Calculated properties

Within r2SCAN+rVV10, ordered Mg0.5Zn0.5Te (Pna21) is found to have a constant-volume specific heat capacity at 298 K of 0.275 J/(g K).
Within r2SCAN+rVV10, CaPO3F·2H2O (P-1) is found to have a constant-volume specific heat capacity at 298 K of 0.976 J/(g K).
Within r2SCAN meta-GGA, Ca3N2 (C2/m) is found to have a constant-volume specific heat capacity at 298 K of 0.723 J/(g K).
Within r2SCAN+rVV10, CsAuCl4 (C2/c) is found to have a constant-volume specific heat capacity at 298 K of 0.298 J/(g K).
BeB2C2 (Pmmn) was studied in r2SCAN meta-GGA, where its constant-volume specific heat capacity at 298 K equals 1.01 J/(g K).
Within r2SCAN meta-GGA, CdGeAsP (Cc) is found to have a constant-volume specific heat capacity at 298 K of 0.315 J/(g K).
Within r2SCAN+rVV10, K2BiInI6 (R3) is found to have a constant-volume specific heat capacity at 298 K of 0.212 J/(g K).
Sr2PbF6 (Immm) was studied in r2SCAN meta-GGA, where its constant-volume specific heat capacity at 298 K equals 0.416 J/(g K).
Within r2SCAN meta-GGA, TlBiP2S6 (P21) is found to have a constant-volume specific heat capacity at 298 K of 0.325 J/(g K).
Within r2SCAN meta-GGA, orthorhombic As2O5 is found to have a constant-volume specific heat capacity at 298 K of 0.515 J/(g K).
TiNF (Pmmn) was studied in r2SCAN+rVV10, where its constant-volume specific heat capacity at 298 K equals 0.694 J/(g K).
Within r2SCAN meta-GGA, Sr2Mg(BO3)2 (C2/m) is found to have a constant-volume specific heat capacity at 298 K of 0.584 J/(g K).
CaAg2O4 (I41/a) was studied in r2SCAN meta-GGA, where its constant-volume specific heat capacity at 298 K equals 0.431 J/(g K).
Ca2NBr (R-3m) was studied in r2SCAN meta-GGA, where its constant-volume specific heat capacity at 298 K equals 0.514 J/(g K).
Within r2SCAN+rVV10, ReBr3 (R-3m) is found to have a constant-volume specific heat capacity at 298 K of 0.223 J/(g K).
Within r2SCAN meta-GGA, Na8SnP4 (Fd-3m) is found to have a constant-volume specific heat capacity at 298 K of 0.716 J/(g K).
NiCr2TiO6 (R3) was studied in r2SCAN+U, where its constant-volume specific heat capacity at 298 K equals 0.593 J/(g K).
AgAlSiTe4 (I-4) was studied in r2SCAN+rVV10, where its constant-volume specific heat capacity at 298 K equals 0.242 J/(g K).
Within r2SCAN+rVV10, Bi3InS6 (R3m) is found to have a constant-volume specific heat capacity at 298 K of 0.252 J/(g K).
SrCr2SnO6 (R3) was studied in r2SCAN+U, where its constant-volume specific heat capacity at 298 K equals 0.465 J/(g K).
Within r2SCAN meta-GGA, CsZnBP2O8 (P-1) is found to have a constant-volume specific heat capacity at 298 K of 0.506 J/(g K).
Er2SiO4Se (Pbcm) was studied in r2SCAN meta-GGA, where its constant-volume specific heat capacity at 298 K equals 0.297 J/(g K).
Within r2SCAN+rVV10, Sr4AsPBr2 (P2/m) is found to have a constant-volume specific heat capacity at 298 K of 0.313 J/(g K).
Within r2SCAN+rVV10, AgZn2GaTe4 (I-42m) is found to have a constant-volume specific heat capacity at 298 K of 0.235 J/(g K).
K3B6O10Cl (R3m) was studied in r2SCAN meta-GGA, where its constant-volume specific heat capacity at 298 K equals 0.765 J/(g K).
Al(SeO4)F (C2/c) was studied in r2SCAN meta-GGA, where its constant-volume specific heat capacity at 298 K equals 0.637 J/(g K).
Within r2SCAN+U+rVV10, CoS2O6F2 (P-3) is found to have a constant-volume specific heat capacity at 298 K of 0.695 J/(g K).
orthorhombic Eu2TiO5 was studied in r2SCAN meta-GGA, where its constant-volume specific heat capacity at 298 K equals 0.366 J/(g K).
Ca2NiCoSi4O12 (C2) was studied in r2SCAN+U, where its constant-volume specific heat capacity at 298 K equals 0.669 J/(g K).
Within r2SCAN meta-GGA, LiZnPS4 (I-4) is found to have a constant-volume specific heat capacity at 298 K of 0.637 J/(g K).
Within r2SCAN+rVV10, ordered Mg0.25Hg0.75S (P-43m) is found to have a constant-volume specific heat capacity at 298 K of 0.244 J/(g K).
Within r2SCAN meta-GGA, Ba3NF3 (P21/m) is found to have a constant-volume specific heat capacity at 298 K of 0.340 J/(g K).